First-principles data

Zr$_{5}$Sn$_{3}$O$_{16}$ (space group P1)
functional: LDA
remark: doubtful: it includes the strain energy of another functional's geometry
ΔE$_{mix}$ vs. Pbca ZrO$_{2}$ and Pbca SnO$_{2}$: 14.68 meV per atom

ZrSnO$_{4}$ (space group P2$_{1}$2$_{1}$2$_{1}$)
functional: N12
remark: doubtful: it includes the strain energy of another functional's geometry
ΔE$_{mix}$ vs. Pbca ZrO$_{2}$ and Pbca SnO$_{2}$: 15.24 meV per atom